Formula & Symmetry & System & Functional & Remark & Result \\
\hline
orthorhombic TiTaMo₃ & Fmm2, no. 42 & (010) surface plane, 6.8 Å slab & r²SCAN & - & mean distance to the nearest neighbour 2.697 Å; distance between the film's outermost nuclei 4.681 Å; shortest distance between two atoms 2.674 Å \\
monoclinic TaW₂Mo₈ & C2/m, no. 12 & (110) surface plane, 8.3 Å slab & PET-OMat-S (machine-learned potential) & - & surface energy 3.12 J/m2 \\
tetragonal TiNiAl₂ & P4/mmm, no. 123 & neutral vacancy on the Al sublattice (VAl), 32-atom supercell, elemental reference states & HSE & doubtful: it includes the strain energy of another functional's geometry & defect formation energy 3.28 eV \\
tetragonal CuHfP₂ & P4/nmm, no. 129 & (101) surface plane, 9.9 Å slab & N12 & - & density of states within about 0.2 eV of the Fermi level 0.435 states/eV per atom \\
cubic MgPt₇ & Fm3̄m, no. 225 & - & LDA & - & density of states within about 0.4 eV of the Fermi level 0.982 states/eV per atom \\
B2 IrAl & Pm3̄m, no. 221 & substitutional vanadium impurity at the Ir site, 1 in every 16 substituted & optB88-vdW & doubtful: it includes the strain energy of another functional's geometry & substitution energy 1.35 eV \\
tetragonal Mg₃IrAu₂ & P4/mmm, no. 123 & (110) surface plane, 4.4 Å slab & r²SCAN & - & work function 3.65 eV \\
SnSSe & P63mc & Cl substituting for Se, 25% Cl & LDA & doubtful & net spin moment of the cell 0.002 μB; largest spin moment on one atom 0.000 μB \\
monoclinic SnSi₅N₈ & Pm, no. 6 & - & r2SCANh & - & theoretical widest gap near the Fermi level 4.374 eV; theoretical gap between filled and empty levels 4.374 eV \\
ScFeCo2Sb2 & Pmn21 & - & r²SCAN & - & volume 17.3 Å³/atom \\
orthorhombic WGe₂ & Cmcm, no. 63 & - & r²SCAN & - & density of states within about 0.4 eV of the Fermi level 0.356 states/eV per atom \\
monoclinic Cs₂Ge₃Te₅ & C2/m, no. 12 & substitutional Sr impurity at the Cs site (SrCs), 1 in every 6 substituted & AM05 & doubtful: it includes the strain energy of another functional's geometry & substitution energy -0.52 eV \\
RuCoAl2 & Cmmm & - & SG4 & - & elastic constant C33 343.1 GPa; elastic constant C44 135.7 GPa; Poisson's ratio (Hill average) 0.254; longitudinal speed of sound in a polycrystal 7.089 km/s; transverse speed of sound in a polycrystal 4.071 km/s; elastic Debye temperature 583.1 K \\
trigonal Ta₃TiC₂Sn₂ & P3m1, no. 156 & neutral native Ta interstitial (Taᵢ), supercell size: 32 atoms & v2-sregTM & - & density of states within about 0.4 eV of the Fermi level 0.510 states/eV per atom \\
cubic Cs₂LiFeCl₆ & Fm3̄m, no. 225 & (110) surface plane, 7.1 Å slab & r²SCAN & not the ground state & largest spin moment on one atom 4.005 μB \\
hexagonal CaNiSi₂ & P6₃/mmc, no. 194 & - & GGA-PBEsol & - & lowest optical phonon at the zone centre (negative if imaginary) 91.54 cm⁻¹ \\
Zr3Ti3SiAs2 & P-62m & (10-10) surface, 6.0 Å film & r²SCAN & - & theoretical band gap 0.00 eV \\
Zr2SSe3 & Pmn21 & sheet, 2 layers & HSE06+D3 & - & theoretical band gap 1.17 eV \\
Cd2HfSnO6 & R3 & In substituting for Sn, 1 in 4 & PET-OMat-S+D3(BJ) (machine-learned potential) & - & substitution energy 1.71 eV \\
CoPdNi3 & Cm & (010) surface, 5.1 Å film & GGA-PBEsol & - & surface energy 2.45 J/m2 \\
monoclinic Zr₂Pt₃Si₄ & P2₁/c, no. 14 & neutral Si-on-Pt antisite (SiPt) (7-fold site), supercell size: 36 atoms & HSE & - & density of states within about 0.4 eV of the Fermi level 0.258 states/eV per atom \\
CoPt2Ni2 & R3m & - & MACE-MPA-0 (machine-learned potential) & - & elastic constant C44 60.79 GPa; Poisson's ratio (Hill average) 0.338; longitudinal speed of sound in a polycrystal 4.804 km/s; transverse speed of sound in a polycrystal 2.374 km/s; elastic Debye temperature 335.2 K \\
rhombohedral Y₅Zr₃N₈ & R3̄m, no. 166 & substitutional Ta impurity at the Zr site (TaZr), 1 in every 6 substituted & HSE & - & density of states within about 0.4 eV of the Fermi level 0.195 states/eV per atom \\
tetragonal Zr₂InAl & P4/mmm, no. 123 & - & GGA-PBEsol & - & density of states within about 0.2 eV of the Fermi level 0.737 states/eV per atom; mean Fermi velocity 3.868 10⁵ m/s; shear modulus (Hill average) 54.66 GPa; Young's modulus (Hill average) 140.0 GPa; elastic constant C11 173.4 GPa; elastic constant C12 74.24 GPa \\
In5Ga2Te5Se2 & P1 & neutral Se vacancy (next to 6 In), 42-atom cell & SOGGA & - & density of states within about 0.4 eV of the Fermi level 0.379 states/eV per atom \\
orthorhombic Y₂Cu₄AlGa₃ & Amm2, no. 38 & - & GGA-PBEsol & - & mean distance from Al to its 5 nearest neighbours 2.429 Å \\
K3In2Br5 & I4/mmm & neutral In-on-K antisite (site 1 of 2), 30-atom cell, from the pure elements & r²SCAN & - & defect formation energy 2.59 eV \\
cubic BaNiSb & P2₁3, no. 198 & (110) surface plane, 9.7 Å slab & MS0 & - & work function 2.35 eV \\
monoclinic LaInZnSe₃ & P2₁/m, no. 11 & - & MACE-MPA-0 (machine-learned potential) & - & energy of formation -1.10 eV/atom \\
orthorhombic CaCu₂O₄ & Pmna, no. 53 & substitutional P impurity at the O site (PO) (site 1 of 2), 1 in every 16 substituted & HSE & - & theoretical widest gap near the Fermi level 1.937 eV; theoretical gap between filled and empty levels 1.937 eV; net spin moment of the cell 1 μB; largest spin moment on one atom 0.720 μB \\
NaSrLaBr6 & P3 & neutral Br interstitial, 27-atom cell & HSE & - & theoretical widest gap near the Fermi level 2.675 eV; theoretical gap between filled and empty levels 1.721 eV; net spin moment of the cell 1 μB; largest spin moment on one atom 0.546 μB \\
rhombohedral YNi₄GaAl₂ & R3̄m, no. 166 & (112̄0) surface plane, 4.0 Å slab & HSE & - & density of states within about 0.2 eV of the Fermi level 0.546 states/eV per atom \\